Cd3InPAs2 (P-6m2, hexagonal) by PET-OMat-S (machine-learned potential) -> lowest optical phonon at the zone centre (negative if imaginary) -50.88 cm⁻¹
Sr2HfRuO6 (I4/m) by SevenNet-l3i5 (machine-learned potential) -> lowest optical phonon at the zone centre (negative if imaginary) -46.05 cm⁻¹
SnSi3O8 (Immm) by PBE -> lowest optical phonon at the zone centre (negative if imaginary) -137.4 cm⁻¹
IrCoGe2 (P21, monoclinic) by MACE-MPA-0 (machine-learned potential) -> lowest optical phonon at the zone centre (negative if imaginary) 72.25 cm⁻¹
BaCaO2 (P-6m2, hexagonal) by PBEsol -> lowest optical phonon at the zone centre (negative if imaginary) 124.7 cm⁻¹, mean electronic relative permittivity 4.529
anatase (TiO2), biaxially strained by -1% in the (110) plane by PBEsol -> lowest optical phonon at the zone centre (negative if imaginary) 140.0 cm⁻¹
Co2AlNi (Pmmm, orthorhombic) by PBE -> lowest optical phonon at the zone centre (negative if imaginary) 161.5 cm⁻¹
MoSnS2Te2 (Imm2, orthorhombic) by SevenNet-l3i5 (machine-learned potential) -> lowest optical phonon at the zone centre (negative if imaginary) 29.03 cm⁻¹
Ni12LiAl3 (P4/mmm, tetragonal) by PET-OMat-S (machine-learned potential) -> lowest optical phonon at the zone centre (negative if imaginary) 87.15 cm⁻¹
TiN, (001) plane strained biaxially by +3%, remaining dimensions unchanged by GFN1-xTB (tight binding) -> lowest optical phonon at the zone centre (negative if imaginary) 214.3 cm⁻¹
GeSi3 (C2, monoclinic), biaxially strained by -1.5% in the (001) plane by PBEsol -> lowest optical phonon at the zone centre (negative if imaginary) 83.07 cm⁻¹
CoCaCr4O8 (F-43m, cubic) by rigid-ion Morse (force field) (remark: not the ground state) -> lowest optical phonon at the zone centre (negative if imaginary) 155.3 cm⁻¹